First-principles data

Crystal  System  Theory  Remark  Initial-state La 3d binding-energy shift from the perfect crystal (one atom 3.2 Å from the defect's centre) [eV]  Initial-state La 3d binding-energy shift from the perfect crystal (one atom 3.3 Å from the defect's centre) [eV]  Initial-state La 3d binding-energy shift from the perfect crystal (mean over 2 atoms 3.6 Å from the defect's centre) [eV]  Initial-state La 3d binding-energy shift from the perfect crystal (mean over 2 atoms 3.9 Å from the defect's centre) [eV]  Initial-state La 3d binding-energy shift from the perfect crystal (one atom 4.6 Å from the defect's centre, the lower in value of 2 sorts there) [eV]  Initial-state La 3d binding-energy shift from the perfect crystal (one atom 4.6 Å from the defect's centre, the higher in value of 2 sorts there) [eV]
hexagonal lanthanum(III) oxide  Si–H complex (Si_La–H_i), charge state +2  r2SCAN  such values missed their lab check, which had only other elements  0.41  0.39  0.23  0.32  0.27  0.40